Computed values

HfO (hafnium(II) oxide) in P-62m, -3% [11-20] uniaxial strain, lateral dimensions fixed
functional: HSE12s+SOC
theoretical electronic band gap: 0.5 eV

Zr$_{2}$PtS$_{4}$Se$_{2}$ in Cm
functional: MVS
theoretical electronic band gap: 1.2 eV

Na$_{2}$FeC$_{5}$N$_{6}$H$_{4}$O$_{3}$ in Pnnm, biaxially strained by -3% in the (001) plane, cell otherwise fixed
functional: DFT-PBEsol
strain energy per atom: 3.113 meV/atom
mean in-plane normal stress in the tension-positive convention: -1.339 GPa

barium cobalt silver nitride Ba$_{2}$CoAgN$_{2}$ in Pmmm
functional: DFT-HSE06
net magnetic moment μ: 0.0 Bohr magnetons per atom

Pu-Sn compound Pu$_{3}$Sn in P4mm
functional: rev-vdW-DF2
net magnetic moment μ: 0.0 Bohr magnetons per atom

Mg-Pd-Cu compound Mg$_{4}$Pd$_{3}$Cu in R-3m
functional: DFT-r2SCAN
average DOS within approximately ±0.2 eV of the Fermi level: 0.337 states/eV per atom
G$_{VRH}$: 30.95 GPa
Young's modulus (Voigt–Reuss–Hill average): 83.84 GPa
elastic modulus C$_{11}$: 159.3 GPa
elastic modulus C$_{12}$: 71.66 GPa
elastic modulus C$_{13}$: 57.15 GPa

silver gold tin oxide AgAuSnO$_{2}$ in C2/c, constrained to the AgAuPbO$_{2}$ lattice
functional: DFT-PBEsol
elastic Debye temperature θ$_{D}$: 175.3 K

strontium manganese oxide Sr$_{2}$MnO$_{3}$ in C2/c, ε$_{biax}$ = +2% in the (001) plane
functional: DFT-r2SCAN
remark: not the ground state
longest Sr–neighbour distance in the first coordination sphere: 2.811 Å
strain component in the direction normal to (001): -1.569 %

BaSiO$_{3}$ (barium metasilicate) in P2$_{1}$2$_{1}$2$_{1}$
functional: DFT-r2SCAN
longest Ba–neighbour distance in the first coordination sphere: 3.039 Å

indium gallium oxide InGaO$_{3}$ in P6$_{1}$, uniaxially strained by -1% along [0001]
functional: DFT-PBEsol
remark: doubtful
directionally averaged hole effective mass (harmonic mean): 7.368 m_0

BiNiO$_{3}$ (bismuth nickel oxide) in Imma
functional: SevenNet-l3i5 (machine-learned potential)
remark: doubtful: it relaxed to a cell whose proportions differ from the given one's by over 8%
G$_{VRH}$: 22.82 GPa
Young's modulus (Voigt–Reuss–Hill average): 61.31 GPa
E − E(R-3c): -11.87 meV/atom
isotropic Poisson ratio (VRH): 0.344
polycrystalline longitudinal elastic wave velocity v$_{l}$: 3.335 km s⁻¹
transverse elastic wave velocity in the polycrystal: 1.628 km s⁻¹

layered lithium niobite
functional: DFT-HSE06
average electron effective mass: 1.67 m_0

CoAg3Cu4 in Pmm2
functional: DFT-r2SCAN
average DOS within approximately ±0.2 eV of the Fermi level: 0.329 states/eV per atom
spin polarization around the Fermi energy: -11.50 %
largest atomic spin magnetic moment: 1.895 Bohr magnetons

Mn-Fe-Pt compound Mn$_{3}$FePt$_{4}$ in P2/m, constrained to the Mn$_{3}$FeNi$_{4}$ lattice
functional: DFT-PBEsol
theoretical electronic band gap: 0.0 eV

Ir5Ni3 in I-4m2, -1.6% biaxial strain in the (001) plane
functional: DFT-r2SCAN
strain component in the direction normal to (001): 1.699 %

indium bismuth selenide InBiSe$_{2}$ in R3m, uniaxially strained by +1% along [1-100]
functional: DFT-HSE06
theoretical electronic band gap: 0.6 eV

calcium magnesium phosphide CaMg$_{2}$P$_{2}$ in I4/mmm
functional: MACE-MPA-0 (machine-learned potential)
remark: without LO-TO splitting
highest Γ-point phonon frequency: 338 cm^-1

hexagonal strontium nickelate in P6$_{3}$/mmc, biaxially strained by +2.4% in the (11-20) plane, cell otherwise fixed
functional: DD-RSH-CAM
theoretical electronic band gap: 4.1 eV

Pd2Cu2Ag3 in Cm, +2% biaxial strain in the (010) plane
functional: DFT-r2SCAN
volume: 15 Å³/atom

Ca-La-Ir-Rh compound CaLaIr$_{3}$Rh in R-3m
functional: DFT-PBEsol
average DOS within approximately ±0.4 eV of the Fermi level: 0.808 states/eV per atom

nickel aluminum antimonide Ni$_{12}$AlSb$_{3}$ in P4/mmm
functional: DFT-PBEsol
elastic modulus C$_{33}$: 277.5 GPa
elastic modulus C$_{44}$: 101.5 GPa
isotropic Poisson ratio (VRH): 0.309
polycrystalline longitudinal elastic wave velocity v$_{l}$: 5.735 km s⁻¹
transverse elastic wave velocity in the polycrystal: 3.013 km s⁻¹
elastic Debye temperature θ$_{D}$: 437.6 K

silver thallium niobium oxide Ag$_{2}$TlNbO$_{4}$ in I-42m, constrained to the Na$_{2}$TlNbO$_{4}$ lattice
functional: evGW@r2SCAN
theoretical minimum direct band gap: 3.876 eV

Al$_{5}$Sb$_{3}$Te$_{3}$ in Pmm2
functional: PET-OMat-S+D3(BJ) (machine-learned potential)
remark: without LO-TO splitting
highest Γ-point phonon frequency: 355 cm^-1

Fe-Ir compound FeIr$_{4}$ in C2/m
functional: DFT-PBEsol
volume: 14 Å³/atom